{"formula": "SrCa2N2", "sg": "P-3m1", "case": "ion: Ca, by: vacancy, directions: 1", "xc": "r2SCAN (on a learned potential's structures, which DFT didn't relax again where its forces were small, with any size correction from that potential's own relaxations)", "Ca migration energy Em (vacancy mechanism) [eV]": 0.67}
{"formula": "K2CaF4", "sg": "Pbam", "case": "ion: Ca, by: vacancy, directions: 1", "xc": "r2SCAN+rVV10 (on a learned potential's structures, which DFT didn't relax again where its forces were small, with any size correction from that potential's own relaxations)", "Ca migration energy Em (vacancy mechanism) [eV]": 1.45}
{"formula": "CaAl2O4", "sg": "P2_1/m", "case": "ion: Ca, by: vacancy, directions: 1", "xc": "r2SCAN (on a learned potential's structures, which DFT didn't relax again where its forces were small, with any size correction from that potential's own relaxations)", "Ca migration energy Em (vacancy mechanism) [eV]": 0.35}
{"formula": "distorted antiperovskite Ca3AsN", "case": "ion: Ca, by: vacancy, directions: 1", "xc": "r2SCAN (on a learned potential's structures, which DFT didn't relax again where its forces were small, with any size correction from that potential's own relaxations)", "Ca migration energy Em (vacancy mechanism) [eV]": 0.52}
{"formula": "Ca2H2S3", "sg": "R-3m", "case": "ion: Ca, by: vacancy, directions: 1", "xc": "PBEsol (on a learned potential's structures, which DFT didn't relax again where its forces were small, with any size correction from that potential's own relaxations)", "Ca migration energy Em (vacancy mechanism) [eV]": 1.46}
{"formula": "CaRh2O4", "sg": "P2_1/m", "case": "ion: Ca, by: vacancy, directions: 1", "xc": "r2SCAN (on a learned potential's structures, which DFT didn't relax again where its forces were small, with any size correction from that potential's own relaxations)", "Ca migration energy Em (vacancy mechanism) [eV]": 0.53}